Simulation summary

When Rb2Se2 (No. 189) is calculated with r2SCAN, the ⟨γ⟩_Wulff is 0.22 J/m2, the fraction of the Wulff shape covered by the predominant {hkl} family is 52 %, the flatness of the crystal's equilibrium form is 1, the particle elongation (Gibbs–Wulff construction) is 1.06, the equilibrium crystal shape (ECS) sphericity Ψ is 0.933 and the nanoparticle formation energy (size 5 nm) is -1.039 eV/atom. When CrGaO3 (No. 155) is calculated with r2SCAN, the ⟨γ⟩_Wulff is 1.65 J/m2, the fraction of the Wulff shape covered by the predominant {hkl} family is 50 %, the flatness of the crystal's equilibrium form is 1.171, the particle elongation (Gibbs–Wulff construction) is 1, the equilibrium crystal shape (ECS) sphericity Ψ is 0.92 and the nanoparticle formation energy (size 5 nm) is -2.102 eV/atom. We ran r2SCAN on Hf4N5Na (No. 87) and found that its ⟨γ⟩_Wulff is 1.39 J/m2, its flatness of the crystal's equilibrium form is 1.09, its particle elongation (Gibbs–Wulff construction) is 1, its equilibrium crystal shape (ECS) sphericity Ψ is 0.81 and its nanoparticle formation energy (size 5 nm) is -1.595 eV/atom. When HgMgTe2 (No. 115) is calculated with r2SCAN+rVV10, the ⟨γ⟩_Wulff is 0.32 J/m2, the fraction of the Wulff shape covered by the predominant {hkl} family is 31 %, the flatness of the crystal's equilibrium form is 1.443, the particle elongation (Gibbs–Wulff construction) is 1, the equilibrium crystal shape (ECS) sphericity Ψ is 0.89 and the nanoparticle formation energy (size 5 nm) is -0.488 eV/atom. When CdCu2S4Si (No. 31) is calculated with r2SCAN+rVV10, the ⟨γ⟩_Wulff is 0.548 J/m2 and the nanoparticle formation energy (size 5 nm) is -0.549 eV/atom. When Au3Rh3Sc2 (No. 99) is calculated with r2SCAN+rVV10, the ⟨γ⟩_Wulff is 1.959 J/m2, the fraction of the Wulff shape covered by the predominant {hkl} family is 28 %, the flatness of the crystal's equilibrium form is 1.22, the particle elongation (Gibbs–Wulff construction) is 1, the equilibrium crystal shape (ECS) sphericity Ψ is 0.95 and the nanoparticle formation energy (size 5 nm) is -0.450 eV/atom. When As2Ba2Ca (No. 63) is calculated with r2SCAN+rVV10, the ⟨γ⟩_Wulff is 0.58 J/m2, the fraction of the Wulff shape covered by the predominant {hkl} family is 42 %, the flatness of the crystal's equilibrium form is 1.034, the particle elongation (Gibbs–Wulff construction) is 1.12, the equilibrium crystal shape (ECS) sphericity Ψ is 0.89 and the nanoparticle formation energy (size 5 nm) is -1.178 eV/atom. We ran r2SCAN on B2Be2Nb3 (No. 71) and found that its ⟨γ⟩_Wulff is 3.323 J/m2, its fraction of the Wulff shape covered by the predominant {hkl} family is 38 %, its flatness of the crystal's equilibrium form is 1.01, its particle elongation (Gibbs–Wulff construction) is 1.02, its equilibrium crystal shape (ECS) sphericity Ψ is 0.96 and its nanoparticle formation energy (size 5 nm) is -0.329 eV/atom.